Computed values

According to GGA-PBEsol, a (11$\bar{2}$0)-oriented surface of rhombohedral ScAlO$_3$ [R3c, no. 161] (7.6 Å thick) has a surface energy of 1.61 J/m2.